DFT results

According to MACE-MPA-0 (machine-learned potential), MgInSc2Ni [No. 63] has a B0 of 61 GPa.
According to PBEsol, V2WRh [No. 123] has a B0 of 254 GPa.
At the PET-OMat-S (machine-learned potential) level, Lu2RhNi3 [No. 166] shows a B0 of 135 GPa.
According to MACE-MPA-0 (machine-learned potential), Mg2CdHgSe4 [No. 82] has a B0 of 41 GPa.